With r2SCAN, we obtain for NbNiIr [Pmmn, No. 59] a net moment of 0.00 μB/atom.
Calculations on rock-salt BaSe with diffusion Monte Carlo on cohesion (with LDA's fixed nodes) yield a cohesive energy by diffusion Monte Carlo of 4.68 eV per atom. Experimentally, it has a cohesive energy of 191 kcal/mol (298 K).
Calculations on LaPtGe3 [I4mm, No. 107] with r2SCAN yield a density of 9.02 g/cm³, an energy above competing phases of 11 meV/atom, a cohesive energy of 5.05 eV/atom and a states at Fermi level of 0.25 per eV per atom.
With PBE, we obtain for Na3U2Sb4 [P6_3/mcm, No. 193] a net moment of 0.69 μB/atom.
With r2SCAN with independent particles and HSE06's gap, where absorption reaches 1 per μm, we obtain for RbZn4P3 [P4/mmm] (gap: HSE06, wavelength: 589, thickness: 500) (remark: 1.33 eV above the gap) a photon energy at which absorption reaches 1 per μm of 2.30 eV.
Calculations on Rb2Sr(O2)2 [I-42d, No. 122] with DD-r2SCANH with spin-orbit coupling yield an excess of the least direct gap over the band gap by DD-r2SCANH of 0.19 eV.
Calculations on ordered K0.5Na0.5Cu2P [R3m, No. 160] with HSE06 yield an energy of formation of -0.26 eV/atom.
Calculations on Co3NiPtCu [C2, No. 5] with r2SCAN yield a density of 11.59 g/cm³, a cohesive energy of 4.72 eV/atom and a states at Fermi level of 0.816 per eV per atom.
Calculations on ReB [Cmcm, No. 63] with PBE yield a density of 16.02 g/cm³, a cohesive energy of 7.12 eV/atom and a states at Fermi level of 0.49 per eV per atom.
With HSE06, we obtain for KNa2Au3Se3 [P2_1/m, No. 11] a computed band gap of 2.67 eV.
Calculations on SrCaPb [F-43m, No. 216] with r2SCAN yield a density of 4.63 g/cm³ and a cohesive energy of 2.92 eV/atom.
With r2SCAN, we obtain for LaCo2Ni3 [Cmmm, No. 65] a largest atomic moment of 1.75 μB, a magnetisation of 0.58 T, a size of the spin polarisation at Fermi level of 47 % and a lead of parallel spins over the best other order of 14 meV per magnetic atom.